Relaxed structures from a DFT study of an O vacancy near the interface of orthorhombic Hf0.5Zr0.5O2(100) on amorphous Al2O3

They can include metastable forms and reference structures, such as a clean host or a free molecule. Learned potentials proposed many of the starting structures, and made any amorphous part.

A periodic cell (Al54Hf25O180Zr25, charge +2), relaxed in r2SCAN:
284
Lattice="11.3069 0 0 0.0483 11.343 0 0 0 24.4208" pbc="T T T"
O 6.186 1.573 0.033
O 7.111 3.958 0.008
O 1.354 3.496 0.147
O 8.588 6.183 0.141
O 3.595 8.248 0.081
O 7.541 8.816 0.133
O 4.731 4.559 0.261
O 10.079 10.15 0.355
O 1.85 11.057 0.446
O 9.028 2.207 0.528
O 11.098 6.489 0.529
Zr 6.653 11.08 0.88
Zr 1.909 1.741 1.089
Zr 8.868 4.288 1.131
Zr 4.151 6.45 1.071
Zr 11.019 8.364 1.21
Hf 5.544 3.013 1.429
Hf 3.01 9.696 1.418
Hf 1.074 5.137 1.451
Hf 7.544 7.292 1.521
O 4.876 10.472 1.51
Hf 9.945 0.685 1.563
O 3.78 1.867 1.732
O 8.256 11.032 2.014
O 10.649 4.077 2.072
O 1.455 8.536 2.093
O 5.896 6.41 2.365
O 9.406 7.955 2.428
O 0.473 1.167 2.484
O 7.306 3.415 2.534
O 2.828 5.707 2.549
O 6.079 1.179 2.694
O 1.652 3.445 2.755
O 8.345 5.703 2.769
O 3.837 8.14 2.758
O 10.62 10.276 2.844
O 7.033 8.777 3.004
O 0.38 6.372 3.15
O 2.644 10.901 3.094
O 9.428 1.797 3.231
O 4.889 3.974 3.167
Zr 4.325 0.637 3.656
Zr 8.854 9.685 3.742
Zr 11.173 2.915 3.788
Zr 6.618 5.078 3.842
Zr 2.121 7.427 3.85
Hf 7.569 1.818 4.075
Hf 3.095 4.095 4.118
Hf 9.886 6.34 4.1
Hf 5.393 8.403 4.123
Hf 0.824 10.902 4.123
O 3.193 2.011 4.57
O 7.785 11.138 4.643
O 9.997 4.33 4.667
O 0.983 8.872 4.688
O 5.432 6.48 4.793
O 4.83 10.299 4.808
O 0.158 1.272 5.128
O 9.22 8.083 5.087
O 6.924 3.505 5.18
O 2.407 5.812 5.158
O 5.784 1.265 5.359
O 1.324 3.539 5.395
O 8.085 5.809 5.379
O 3.594 8.072 5.434
O 10.379 10.358 5.424
O 8.837 2.015 5.836
O 11.119 6.553 5.829
O 6.658 8.78 5.785
O 2.162 11.084 5.804
O 4.309 4.228 5.86
Zr 6.497 10.854 6.339
Zr 1.948 1.784 6.418
Zr 8.739 4.059 6.436
Zr 10.987 8.614 6.427
Zr 4.213 6.299 6.502
Hf 9.958 0.599 6.735
Hf 0.949 5.118 6.747
Hf 5.49 2.827 6.754
Hf 7.775 7.377 6.752
Hf 3.202 9.637 6.757
O 3.777 1.691 7.29
O 10.58 3.95 7.297
O 6.084 6.242 7.297
O 1.521 8.547 7.314
O 8.301 10.787 7.292
O 0.456 1.075 7.731
O 5.003 10.177 7.692
O 7.255 3.378 7.782
O 2.71 5.612 7.757
O 9.522 7.92 7.784
O 6.14 1.112 8.031
O 8.453 5.639 8.007
O 3.877 7.915 8.049
O 10.637 10.18 8.034
O 1.602 3.355 8.059
O 9.395 1.732 8.489
O 4.888 3.961 8.488
O 0.366 6.257 8.466
O 7.151 8.503 8.451
O 2.668 10.764 8.499
Zr 4.376 0.542 9.036
Zr 6.621 5.123 9.048
Zr 11.102 2.836 9.073
Zr 2.101 7.353 9.064
Zr 8.832 9.697 9.097
Hf 0.811 10.806 9.312
Hf 7.592 1.83 9.426
Hf 3.093 3.974 9.387
Hf 9.882 6.37 9.38
Hf 5.384 8.53 9.419
O 3.184 1.93 9.929
O 5.366 6.508 9.853
O 0.921 8.796 9.925
O 10.061 4.344 10.001
O 7.71 11.158 9.969
O 0.185 1.174 10.325
O 2.425 5.697 10.28
O 6.99 3.554 10.389
O 9.298 8.098 10.435
O 4.739 10.29 10.478
O 8.058 5.867 10.567
O 10.3 10.426 10.641
O 5.725 1.317 10.711
O 1.308 3.452 10.74
O 3.51 8.026 10.693
O 6.79 8.876 11.007
O 8.885 2.009 11.17
O 4.352 4.211 11.218
O 11.129 6.596 11.191
O 2.099 10.896 11.191
Zr 1.882 1.536 11.56
Zr 8.631 4.149 11.682
Zr 4.103 6.249 11.673
Zr 11.058 8.753 11.669
Zr 6.513 10.848 11.706
Hf 0.817 5.046 11.9
Hf 7.886 7.412 11.979
Hf 3.381 9.527 12.11
Hf 10.004 0.613 12.179
Hf 5.354 2.73 12.203
O 5.91 6.839 12.352
O 10.47 4.119 12.668
O 8.442 10.672 12.697
O 3.44 1.967 12.765
O 2.353 5.912 12.774
O 1.505 8.536 12.803
O 0.382 1.629 12.958
O 7.094 3.408 12.986
O 8.338 5.716 13.121
O 11.105 10.358 13.137
O 6.137 0.925 13.215
O 9.686 8.09 13.16
O 5.196 9.799 13.171
O 3.812 7.71 13.454
O 9.408 1.995 13.928
Al 5.625 7.816 13.893
O 7.392 8.266 13.851
O 2.866 10.466 13.885
Al 10.963 2.978 13.966
O 1.383 3.84 13.966
O 4.425 3.828 14.113
Al 2.107 7.175 14.068
Al 8.688 9.52 14.081
Al 2.927 2.888 14.204
Al 1.202 9.94 14.2
Al 7.903 2.762 14.39
O 0.328 6.382 14.489
Al 6.427 0.366 14.848
Al 7.681 5.787 14.755
O 5.932 6.119 14.801
Al 10.203 7.375 14.768
Al 4.223 9.983 14.978
Al 4.493 5.186 15.193
O 1.575 8.451 15.306
O 7.817 10.597 15.26
O 8.049 4.184 15.443
Al 0.973 4.965 15.413
O 2.775 5.834 15.388
O 10.037 9.076 15.44
O 6.965 1.862 15.528
O 5.272 8.564 15.481
O 2.482 2.055 15.589
O 10.79 3.905 15.596
O 0.79 11.007 15.652
O 8.941 6.615 15.758
O 5.087 11.337 15.795
Al 1.73 0.884 16.53
O 3.232 9.988 16.505
Al 9.353 4.073 16.646
Al 11.045 9.984 16.6
O 4.482 4.897 16.949
Al 8.272 10.342 16.943
Al 6.144 8.19 16.966
Al 2.228 8.673 16.951
Al 7.327 2.038 17.214
O 9.082 2.4 17.241
O 1.182 5.226 17.232
O 7.878 8.68 17.332
Al 2.944 5.682 17.435
O 6.66 6.51 17.412
Al 4.37 11.015 17.463
O 9.869 10.961 17.466
Al 8.553 6.924 17.672
O 7.381 0.336 17.762
O 0.545 1.459 17.752
O 3.1 7.406 17.768
O 0.736 9.197 17.839
O 2.817 0.613 17.935
Al 5.972 4.906 17.902
O 5.349 9.438 17.904
O 6.46 3.241 18.023
O 8.928 5.114 18.009
Al 10.17 1.304 18.087
O 10.335 7.152 18.261
Al 0.234 5.853 18.594
O 5.123 0.328 18.931
Al 1.694 1.143 19.203
O 3.121 5.377 19.279
Al 11.338 8.329 19.295
Al 6.944 0.08 19.449
O 1.215 7.003 19.497
Al 4.979 9.247 19.574
O 10.166 2.047 19.741
O 10.826 4.723 19.742
O 5.888 5.037 19.665
O 7.969 6.879 19.724
Al 3.055 7.246 19.729
O 1.67 2.858 19.805
O 3.205 9.246 19.785
Al 9.025 5.163 19.944
O 4.965 7.531 19.902
O 0.621 11.245 20.031
O 9.83 8.956 20.111
O 8.685 0.147 20.162
Al 3.04 3.939 20.249
O 4.456 2.922 20.274
O 8.134 3.691 20.307
Al 4.698 1.2 20.36
O 6.716 1.635 20.366
Al 0.028 3.188 20.38
Al 6.289 3.459 20.385
Al 6.305 6.541 20.365
O 6.366 10.036 20.355
O 2.902 0.618 20.625
Al 8.567 1.957 20.648
Al 10.258 10.641 20.64
Al 2.02 10.199 20.68
O 0.805 8.938 20.96
Al 8.9 7.747 21.118
O 9.318 6.04 21.549
O 3.038 7.237 21.805
O 2.492 4.376 21.931
O 5.035 0.382 21.99
O 7.74 8.754 22.038
O 0.133 2.81 22.099
O 6.387 6.349 22.11
Al 6.347 10.358 22.088
O 6.185 3.605 22.224
Al 3.334 0.427 22.403
O 8.682 2.092 22.415
Al 0.281 8.146 22.426
O 2.756 10.134 22.377
O 10.335 10.614 22.388
O 0.463 6.391 22.466
Al 2.134 5.973 22.665
O 5.307 9.035 22.685
Al 3.604 8.61 22.783
Al 1.691 3.106 22.889
O 9.873 8.044 22.905
Al 6.602 7.86 23.155
O 2.645 1.708 23.303
Al 7.184 2.532 23.303
Al 10.037 6.039 23.287
O 7.502 10.945 23.311
Al 10.133 2.503 23.427
Al 6.061 5.042 23.407
Al 8.887 9.641 23.36
O 9.999 4.267 23.76
O 0.832 8.992 23.843
Al 0.248 10.737 23.794
O 11.169 1.154 24.212
O 2.426 5.905 24.398
O 5.953 6.757 24.392

A periodic cell (Al54Hf25O180Zr25), relaxed in r2SCAN:
284
Lattice="11.3069 0 0 0.0483 11.343 0 0 0 24.4208" pbc="T T T"
O 7.109 3.952 0.038
O 6.163 1.588 0.068
O 3.642 8.208 0.104
O 7.529 8.702 0.109
O 1.407 3.418 0.153
O 4.698 4.491 0.227
O 8.622 6.12 0.152
O 10.078 10.091 0.369
O 8.974 2.172 0.486
O 11.131 6.452 0.511
O 1.762 10.988 0.543
Zr 6.448 11.111 0.936
Zr 1.92 1.662 1.128
Zr 8.871 4.252 1.138
Zr 4.15 6.405 1.052
Zr 11.093 8.329 1.21
Hf 1.085 5.074 1.411
Hf 3.209 9.752 1.414
Hf 9.885 0.625 1.535
Hf 5.547 3.048 1.454
Hf 7.554 7.222 1.496
O 3.8 1.821 1.8
O 8.178 10.947 1.947
O 1.542 8.577 2.049
O 10.66 4.032 2.057
O 5.934 6.189 2.237
O 5.05 10.262 2.287
O 9.443 7.924 2.411
O 0.418 1.145 2.488
O 2.808 5.644 2.523
O 7.314 3.416 2.556
O 6.082 1.215 2.699
O 3.87 8.014 2.728
O 1.644 3.397 2.772
O 8.376 5.674 2.787
O 10.582 10.274 2.849
O 0.382 6.387 3.103
O 7.084 8.579 3.079
O 2.644 10.938 3.112
O 9.396 1.762 3.209
O 4.883 3.942 3.211
Zr 4.348 0.644 3.695
Zr 8.816 9.66 3.707
Zr 11.155 2.891 3.775
Zr 2.12 7.43 3.784
Zr 6.604 5.124 3.86
Hf 7.565 1.843 4.075
Hf 3.079 4.088 4.11
Hf 9.89 6.364 4.071
Hf 5.335 8.617 4.078
Hf 0.81 10.899 4.091
O 3.184 2.019 4.613
O 0.949 8.861 4.639
O 7.731 11.119 4.615
O 10.004 4.333 4.654
O 5.45 6.613 4.702
O 0.153 1.275 5.127
O 2.417 5.822 5.129
O 9.22 8.093 5.083
O 4.711 10.371 5.056
O 6.941 3.528 5.188
O 5.803 1.296 5.368
O 1.317 3.548 5.403
O 8.098 5.829 5.379
O 3.559 8.118 5.385
O 10.369 10.368 5.427
O 8.847 2.018 5.83
O 4.35 4.284 5.84
O 11.13 6.56 5.813
O 6.634 8.841 5.796
O 2.103 11.079 5.826
Zr 1.957 1.785 6.407
Zr 8.753 4.081 6.418
Zr 4.23 6.357 6.42
Zr 11.011 8.628 6.403
Zr 6.514 10.894 6.378
Hf 9.984 0.61 6.724
Hf 5.502 2.866 6.746
Hf 0.969 5.139 6.726
Hf 7.771 7.416 6.715
Hf 3.26 9.688 6.735
O 3.791 1.707 7.294
O 10.591 3.973 7.299
O 6.089 6.249 7.253
O 1.545 8.575 7.29
O 8.321 10.811 7.302
O 0.463 1.1 7.737
O 2.737 5.65 7.718
O 7.269 3.401 7.772
O 9.529 7.944 7.764
O 5.048 10.196 7.776
O 6.154 1.144 8.037
O 8.461 5.664 7.995
O 3.908 7.947 8.008
O 10.656 10.195 8.031
O 1.62 3.381 8.057
O 9.406 1.754 8.488
O 4.902 3.971 8.492
O 0.382 6.282 8.454
O 7.166 8.505 8.453
O 2.69 10.794 8.498
Zr 4.396 0.571 9.049
Zr 6.632 5.153 9.024
Zr 2.129 7.377 9.021
Zr 11.115 2.856 9.062
Zr 8.85 9.707 9.087
Hf 0.83 10.812 9.3
Hf 7.61 1.848 9.425
Hf 3.104 3.998 9.373
Hf 9.892 6.386 9.36
Hf 5.392 8.569 9.409
O 5.375 6.531 9.832
O 3.196 1.957 9.938
O 0.934 8.803 9.914
O 10.069 4.359 9.999
O 7.714 11.168 9.97
O 0.197 1.181 10.315
O 2.446 5.72 10.251
O 7.012 3.579 10.369
O 9.307 8.107 10.42
O 4.748 10.321 10.508
O 8.066 5.884 10.557
O 10.306 10.432 10.634
O 5.739 1.343 10.722
O 1.311 3.47 10.732
O 3.526 8.056 10.674
O 6.794 8.887 11.009
O 8.891 2.014 11.172
O 4.362 4.222 11.229
O 11.127 6.599 11.189
O 2.114 10.904 11.195
Zr 1.885 1.544 11.545
Zr 8.627 4.162 11.671
Zr 4.107 6.268 11.652
Zr 11.068 8.753 11.657
Zr 6.522 10.858 11.712
Hf 0.806 5.045 11.905
Hf 7.888 7.418 11.974
Hf 3.398 9.534 12.125
Hf 10.014 0.611 12.181
Hf 5.342 2.733 12.225
O 5.914 6.836 12.349
O 10.454 4.112 12.67
O 2.355 5.928 12.743
O 8.449 10.68 12.711
O 3.429 1.968 12.775
O 1.513 8.534 12.797
O 0.393 1.633 12.948
O 7.1 3.393 12.988
O 8.327 5.712 13.12
O 9.681 8.084 13.135
O 11.123 10.357 13.117
O 6.114 0.919 13.223
O 5.208 9.796 13.189
O 3.822 7.704 13.445
O 7.389 8.267 13.837
O 9.426 1.966 13.921
O 1.368 3.878 13.909
Al 5.633 7.802 13.903
O 2.872 10.45 13.907
Al 10.971 2.97 13.964
O 4.414 3.808 14.136
Al 2.112 7.164 14.06
Al 8.676 9.513 14.091
Al 2.892 2.906 14.193
Al 1.202 9.923 14.204
Al 7.922 2.73 14.381
O 0.313 6.37 14.477
Al 10.183 7.359 14.749
Al 7.69 5.737 14.77
O 5.937 6.084 14.803
Al 6.396 0.341 14.856
Al 4.211 9.959 15.025
Al 4.478 5.178 15.206
O 1.589 8.431 15.296
O 7.775 10.559 15.27
O 8.108 4.138 15.442
Al 0.969 4.961 15.414
O 2.761 5.823 15.362
O 10.041 9.059 15.4
O 6.987 1.827 15.511
O 5.268 8.531 15.5
O 2.32 2.123 15.56
O 10.814 3.857 15.606
O 0.768 10.987 15.637
O 8.921 6.615 15.745
O 5.055 11.339 15.816
Al 1.631 0.921 16.519
O 3.235 9.949 16.541
Al 11.007 9.977 16.592
Al 9.385 3.966 16.69
O 4.443 4.887 16.958
Al 6.108 8.15 17.014
Al 2.21 8.65 16.958
Al 8.192 10.306 16.97
Al 7.318 1.994 17.207
O 1.168 5.243 17.231
O 9.067 2.314 17.319
O 7.848 8.63 17.334
O 6.645 6.457 17.432
O 9.795 10.895 17.443
Al 2.925 5.673 17.483
Al 4.328 11.021 17.51
Al 8.559 6.89 17.675
O 7.26 0.295 17.75
O 0.435 1.382 17.763
O 3.103 7.396 17.773
O 0.719 9.19 17.814
O 2.779 0.664 17.853
O 6.432 3.218 17.94
Al 5.932 4.862 17.92
O 5.347 9.44 17.931
O 8.997 5.084 17.998
Al 10.081 1.169 18.274
O 10.332 7.172 18.257
Al 0.218 5.875 18.601
O 5.029 0.283 19.057
Al 1.624 1.105 19.172
O 3.11 5.365 19.306
Al 0.047 8.363 19.308
Al 6.875 0.124 19.469
O 1.22 7.026 19.489
Al 5.003 9.261 19.621
O 1.671 2.871 19.731
O 5.836 4.958 19.683
O 7.982 6.819 19.719
O 10.197 2.156 19.796
O 10.856 4.767 19.793
Al 3.065 7.266 19.766
O 4.998 7.512 19.868
O 3.222 9.227 19.855
O 8.802 0.212 19.95
Al 9.04 5.15 19.96
O 0.505 11.2 19.97
O 9.826 8.919 20.138
Al 3.056 3.892 20.239
O 4.441 2.829 20.328
O 8.103 3.722 20.314
Al 6.303 6.477 20.342
O 6.815 1.635 20.378
Al 0.092 3.232 20.422
O 6.442 10.028 20.368
O 2.72 0.573 20.513
Al 4.398 1.076 20.501
Al 6.258 3.381 20.453
Al 8.598 2.006 20.631
Al 10.242 10.608 20.655
Al 2.059 10.27 20.775
O 0.826 8.962 20.981
Al 8.909 7.707 21.14
O 9.315 6.003 21.572
O 3.041 7.182 21.805
O 2.53 4.293 21.941
O 4.988 0.296 22.007
O 7.753 8.709 22.045
O 0.227 2.767 22.126
O 6.414 6.264 22.08
Al 6.313 10.32 22.116
O 6.21 3.527 22.273
O 8.729 2.072 22.4
O 0.475 6.35 22.438
Al 0.288 8.109 22.407
O 2.796 10.124 22.442
O 10.275 10.59 22.405
Al 2.137 5.901 22.642
O 5.304 8.901 22.554
Al 3.595 8.575 22.792
Al 1.816 2.959 22.911
O 9.883 7.996 22.906
Al 6.596 7.788 23.113
Al 3.726 0.085 23.311
Al 10.062 6.006 23.289
O 2.744 1.577 23.418
Al 7.262 2.489 23.368
Al 10.183 2.474 23.41
Al 6.049 4.984 23.398
Al 8.85 9.592 23.398
O 7.445 10.89 23.373
O 10.034 4.227 23.768
O 0.822 8.949 23.825
Al 0.241 10.691 23.804
O 11.144 1.111 24.221
O 5.929 6.69 24.338
O 2.426 5.86 24.375

A periodic cell (Al54Hf25O180Zr25, charge +2), relaxed in r2SCAN:
284
Lattice="11.3069 0 0 0.0483 11.343 0 0 0 24.4208" pbc="T T T"
O 6.233 1.533 0.082
O 3.644 8.223 0.073
O 1.347 3.492 0.154
O 8.604 6.183 0.169
O 7.455 8.826 0.184
O 4.761 4.513 0.278
O 9.909 10.256 0.317
O 2.877 11.212 0.264
O 9.181 2.226 0.531
O 11.16 6.498 0.597
Zr 2.062 1.764 1.049
Zr 6.682 11.04 0.974
Zr 8.91 4.306 1.133
Zr 4.188 6.396 1.065
Zr 10.984 8.425 1.117
Hf 5.631 3.015 1.468
Hf 1.111 5.132 1.457
Hf 7.562 7.279 1.543
Hf 3.155 9.63 1.486
Hf 10.005 0.69 1.576
O 3.865 1.938 1.81
O 5.046 10.341 1.894
O 1.473 8.564 2.011
O 10.682 4.088 2.084
O 8.279 11.07 2.077
O 5.941 6.341 2.339
O 0.573 1.13 2.381
O 9.461 7.975 2.401
O 7.396 3.414 2.543
O 2.87 5.672 2.534
O 6.131 1.205 2.725
O 1.702 3.422 2.751
O 8.397 5.713 2.791
O 3.877 8.063 2.773
O 10.664 10.273 2.801
O 7.111 8.711 3.073
O 2.676 10.901 3.072
O 9.505 1.778 3.244
O 4.963 3.983 3.199
O 0.445 6.317 3.195
Zr 4.392 0.617 3.678
Zr 11.233 2.913 3.78
Zr 2.134 7.4 3.836
Zr 8.913 9.672 3.764
Zr 6.669 5.089 3.87
Hf 7.636 1.805 4.093
Hf 3.15 4.071 4.112
Hf 9.942 6.318 4.111
Hf 5.422 8.453 4.146
Hf 0.874 10.877 4.102
O 3.247 1.994 4.582
O 10.057 4.312 4.68
O 1.003 8.853 4.658
O 7.819 11.118 4.666
O 5.503 6.524 4.79
O 4.814 10.302 4.914
O 0.216 1.255 5.086
O 2.463 5.796 5.144
O 9.263 8.065 5.086
O 6.979 3.492 5.181
O 5.837 1.256 5.369
O 1.373 3.525 5.396
O 8.143 5.793 5.398
O 3.614 8.063 5.428
O 10.412 10.347 5.407
O 8.889 2.001 5.84
O 11.169 6.545 5.84
O 6.686 8.79 5.814
O 2.183 11.058 5.797
O 4.369 4.233 5.855
Zr 1.987 1.761 6.411
Zr 11.026 8.601 6.431
Zr 6.536 10.856 6.378
Zr 8.777 4.045 6.452
Zr 4.247 6.3 6.488
Hf 9.997 0.579 6.736
Hf 0.991 5.101 6.749
Hf 5.525 2.82 6.757
Hf 7.802 7.367 6.758
Hf 3.261 9.635 6.754
O 3.813 1.674 7.291
O 10.619 3.943 7.304
O 6.116 6.223 7.293
O 1.559 8.545 7.305
O 8.342 10.782 7.309
O 0.484 1.064 7.713
O 2.747 5.606 7.747
O 5.048 10.163 7.735
O 7.286 3.365 7.778
O 9.553 7.91 7.781
O 6.172 1.1 8.04
O 8.482 5.625 8.016
O 3.911 7.907 8.041
O 10.67 10.165 8.03
O 1.639 3.34 8.06
O 9.425 1.722 8.488
O 4.915 3.939 8.493
O 0.396 6.243 8.468
O 7.181 8.481 8.467
O 2.699 10.759 8.495
Zr 4.406 0.534 9.052
Zr 11.133 2.824 9.073
Zr 6.644 5.113 9.05
Zr 2.131 7.34 9.057
Zr 8.861 9.681 9.106
Hf 0.846 10.779 9.308
Hf 7.625 1.81 9.433
Hf 3.121 3.958 9.392
Hf 9.911 6.351 9.387
Hf 5.406 8.522 9.428
O 3.205 1.915 9.942
O 5.384 6.494 9.852
O 0.933 8.772 9.921
O 10.085 4.325 10.008
O 7.724 11.136 9.981
O 0.212 1.15 10.302
O 2.449 5.682 10.271
O 7.022 3.538 10.374
O 9.311 8.078 10.433
O 4.751 10.282 10.498
O 8.075 5.851 10.572
O 10.31 10.409 10.642
O 5.744 1.307 10.722
O 1.321 3.433 10.741
O 3.526 8.017 10.692
O 6.798 8.861 11.022
O 8.9 1.983 11.175
O 4.368 4.191 11.227
O 11.138 6.573 11.199
O 2.112 10.869 11.194
Zr 1.881 1.51 11.556
Zr 8.631 4.128 11.683
Zr 4.107 6.234 11.672
Zr 11.063 8.729 11.669
Zr 6.516 10.831 11.718
Hf 0.812 5.013 11.911
Hf 7.887 7.39 11.985
Hf 3.389 9.504 12.129
Hf 10 0.578 12.194
Hf 5.337 2.7 12.225
O 5.91 6.823 12.357
O 10.457 4.089 12.675
O 8.438 10.656 12.726
O 3.425 1.94 12.779
O 2.354 5.891 12.767
O 1.508 8.509 12.801
O 0.377 1.605 12.951
O 7.089 3.374 12.986
O 8.328 5.687 13.127
O 9.67 8.066 13.142
O 11.113 10.331 13.13
O 6.108 0.898 13.227
O 5.198 9.774 13.193
O 3.808 7.683 13.454
O 9.402 1.954 13.937
O 1.358 3.839 13.939
Al 5.616 7.798 13.905
O 7.382 8.235 13.863
O 2.857 10.436 13.906
Al 10.954 2.945 13.968
O 4.405 3.792 14.123
Al 2.098 7.148 14.063
Al 8.652 9.496 14.108
Al 2.893 2.875 14.201
Al 1.191 9.91 14.21
Al 7.894 2.718 14.39
O 0.304 6.355 14.479
Al 10.175 7.344 14.745
Al 7.661 5.735 14.756
O 5.913 6.082 14.799
Al 6.371 0.337 14.864
Al 4.189 9.953 15.025
Al 4.469 5.158 15.191
O 1.567 8.421 15.299
O 7.75 10.558 15.283
Al 0.942 4.94 15.41
O 2.749 5.803 15.383
O 10.008 9.042 15.415
O 6.933 1.835 15.525
O 8.047 4.136 15.45
O 5.239 8.529 15.503
O 2.368 2.075 15.577
O 10.779 3.852 15.605
O 8.915 6.586 15.746
O 0.748 10.976 15.651
O 5.03 11.334 15.825
Al 1.64 0.894 16.526
O 3.2 9.96 16.546
Al 10.967 9.977 16.591
Al 9.344 3.988 16.666
O 4.438 4.853 16.943
Al 6.087 8.145 17.003
Al 2.176 8.655 16.956
Al 8.151 10.312 16.984
Al 7.271 2 17.215
O 1.14 5.229 17.227
O 9.021 2.333 17.286
O 7.831 8.622 17.338
Al 2.909 5.665 17.42
O 6.617 6.449 17.406
O 9.763 10.916 17.454
Al 4.304 11.013 17.505
Al 8.524 6.864 17.614
O 3.077 7.389 17.745
O 7.203 0.301 17.77
O 0.434 1.408 17.75
O 0.669 9.174 17.816
O 2.761 0.653 17.905
Al 5.915 4.852 17.909
O 5.351 9.452 17.922
O 8.925 5.067 18.001
O 6.406 3.189 18.051
Al 10.069 1.223 18.192
O 10.282 7.126 18.284
Al 0.213 5.86 18.6
O 4.973 0.21 19.12
Al 1.592 1.126 19.184
O 3.079 5.378 19.259
Al 11.302 8.331 19.292
Al 6.844 0.119 19.496
O 1.19 7.029 19.493
Al 4.95 9.318 19.598
O 1.624 2.874 19.748
O 5.767 4.975 19.671
O 7.873 6.787 19.687
Al 3.036 7.269 19.696
O 3.146 9.237 19.745
O 10.139 2.13 19.771
O 10.808 4.766 19.783
Al 9.009 5.166 19.948
O 4.95 7.568 19.879
O 8.692 0.227 19.955
O 9.745 8.945 20.032
O 0.464 11.208 19.956
Al 3.001 3.932 20.217
O 4.376 2.851 20.3
O 6.729 1.626 20.447
Al 0.025 3.228 20.384
Al 6.203 3.394 20.404
O 8.071 3.741 20.356
Al 6.201 6.479 20.352
O 6.397 10.032 20.446
Al 4.359 1.115 20.5
Al 10.145 10.621 20.528
O 2.671 0.575 20.59
Al 8.546 2.007 20.647
Al 1.985 10.226 20.682
Al 8.787 7.728 20.91
O 0.713 8.978 20.987
O 9.373 6.182 21.546
O 3.054 7.22 21.772
O 2.43 4.417 21.88
O 4.849 0.37 22.106
O 0.128 2.834 22.1
O 6.328 6.289 22.089
O 7.841 8.577 22.1
Al 6.18 10.45 22.143
O 6.127 3.555 22.245
O 2.797 10.045 22.302
O 10.028 10.569 22.266
O 8.694 2.086 22.43
O 0.484 6.508 22.529
Al 0.284 8.251 22.514
Al 2.134 5.998 22.646
O 5.328 8.988 22.67
Al 3.629 8.564 22.761
Al 1.68 3.159 22.876
Al 3.279 0.246 22.98
Al 6.595 7.797 23.134
O 2.685 1.837 23.251
Al 7.157 2.491 23.283
Al 10.058 6.127 23.334
O 7.399 10.897 23.315
Al 10.16 2.561 23.414
Al 6.06 4.993 23.41
O 9.996 8.094 23.35
Al 8.748 9.566 23.387
Al 11.156 10.787 23.571
O 10.027 4.326 23.739
O 0.844 9.345 23.824
O 11.299 1.076 24.148
O 7.16 3.918 24.412
O 2.466 5.881 24.372
O 5.985 6.701 24.38
